{"compound": "perovskite GdCrO3", "system": "(121) surface", "method": "band alignment (HSE06, as a correction to r2SCAN+U+rVV10)", "ΔEc relative to GaAs (HSE06, most stable surface) [eV]": 1.65, "hole barrier height Φh from GaAs (HSE06, most stable facet) [eV]": 1.31, "HSE06 min(CBO, VBO) vs. GaAs [eV]": 1.31}